crystal  symmetry  functional  result
FeCoNi2  P4/mmm, tetragonal  r2SCAN meta-GGA  nearest neighbours (Fe–Co) 2.46 Å; nearest neighbours (Ni–Ni) 2.46 Å
HgZn2Cl6  C2/c, monoclinic  r²SCAN+rVV10  nearest neighbours (Zn–Cl) 2.25 Å; nearest neighbours (Hg–Cl) 2.51 Å
AgCuF5  P-1  r2SCAN meta-GGA  nearest neighbours (Cu–F) 1.88 Å; nearest neighbours (Ag–F) 2.02 Å
BeGa2S4  I-42m, tetragonal  r2SCAN meta-GGA  nearest neighbours (Be–S) 2.12 Å; nearest neighbours (Ga–S) 2.29 Å
La6Au2Zn  Immm, orthorhombic  r2SCAN meta-GGA  nearest neighbours (Au–Au) 2.90 Å; nearest neighbours (La–Au) 3.00 Å; nearest neighbours (La–Zn) 3.26 Å
Y6AuP2Se3  C2/m, monoclinic  r2SCAN meta-GGA  nearest neighbours (Y–P) 2.79 Å; nearest neighbours (Y–Au) 2.87 Å; nearest neighbours (Y–Se) 2.87 Å
Cs2PbCl2F2  I4/mmm, tetragonal  r²SCAN+rVV10  nearest neighbours (Pb–F) 2.43 Å; nearest neighbours (Pb–Cl) 2.89 Å; nearest neighbours (Cs–F) 3.30 Å
Y2Pd4CuSb3  P-4m2, tetragonal  r2SCAN meta-GGA  nearest neighbours (Pd–Sb) 2.53 Å; nearest neighbours (Pd–Cu) 2.58 Å; nearest neighbours (Y–Sb) 3.30 Å
NbNi2Pd  Pmmn, orthorhombic  r2SCAN meta-GGA  nearest neighbours (Ni–Pd) 2.58 Å; nearest neighbours (Nb–Ni) 2.60 Å
Y3AgGa3  C2/m, monoclinic  r2SCAN meta-GGA  nearest neighbours (Ga–Ga) 2.54 Å; nearest neighbours (Ag–Ga) 2.59 Å; nearest neighbours (Y–Ga) 3.04 Å
WFe2Ni6  C2/m, monoclinic  r2SCAN meta-GGA  nearest neighbours (Fe–Ni) 2.46 Å; nearest neighbours (Ni–Ni) 2.49 Å; nearest neighbours (W–Ni) 2.52 Å
SrFeN3  Cmcm  r2SCAN meta-GGA  nearest neighbours (N–N) 1.23 Å; nearest neighbours (Fe–N) 1.80 Å; nearest neighbours (Sr–N) 2.69 Å
Ra4GdMn3O12  R-3m, rhombohedral  r²SCAN+U  nearest neighbours (Mn–O) 1.84 Å; nearest neighbours (Gd–O) 2.25 Å; nearest neighbours (Ra–O) 2.92 Å
RbKNaCl3  P21/m, monoclinic  r²SCAN+rVV10  nearest neighbours (Na–Cl) 2.71 Å; nearest neighbours (K–Cl) 3.09 Å; nearest neighbours (Rb–Cl) 3.27 Å
In2SnMoO8  Cmmm, orthorhombic  r2SCAN meta-GGA  nearest neighbours (Mo–O) 1.91 Å; nearest neighbours (Sn–O) 1.97 Å; nearest neighbours (In–O) 2.11 Å
Sc4NiCu3  P4/mmm, tetragonal  r2SCAN meta-GGA  nearest neighbours (Sc–Ni) 2.74 Å; nearest neighbours (Sc–Cu) 2.79 Å
CaCu2In3  P6/mmm, hexagonal  r2SCAN meta-GGA  nearest neighbours (Cu–In) 2.72 Å; nearest neighbours (Ca–Cu) 3.39 Å
K2SrMnCl6  P21/c  r²SCAN+U+rVV10  nearest neighbours (Mn–Cl) 2.53 Å; nearest neighbours (Sr–Cl) 2.84 Å; nearest neighbours (K–Cl) 3.10 Å
AgCd3PS6  Cc, monoclinic  r2SCAN meta-GGA  nearest neighbours (P–S) 2.04 Å; nearest neighbours (Cd–S) 2.48 Å; nearest neighbours (Ag–S) 2.53 Å
La2Ni4AuP3  P-4m2, tetragonal  r2SCAN meta-GGA  nearest neighbours (Ni–P) 2.26 Å; nearest neighbours (Ni–Au) 2.45 Å; nearest neighbours (La–Ni) 3.08 Å
Rh8Ir2Pt  C2/m, monoclinic  r2SCAN meta-GGA  nearest neighbours (Rh–Ir) 2.67 Å; nearest neighbours (Rh–Rh) 2.67 Å; nearest neighbours (Rh–Pt) 2.72 Å
Zr2RhZn  Amm2, orthorhombic  r2SCAN meta-GGA  nearest neighbours (Rh–Zn) 2.71 Å; nearest neighbours (Zr–Rh) 2.74 Å
C17H18Br2N2O  C2/c  r²SCAN+rVV10  nearest neighbours (C–H) 1.08 Å; nearest neighbours (C–O) 1.24 Å; nearest neighbours (C–C) 1.38 Å; nearest neighbours (C–N) 1.38 Å; nearest neighbours (C–Br) 1.91 Å
Cu6GeTaS8  P63mc, hexagonal  r2SCAN meta-GGA  nearest neighbours (Cu–S) 2.26 Å; nearest neighbours (Ge–S) 2.26 Å; nearest neighbours (Ta–S) 2.30 Å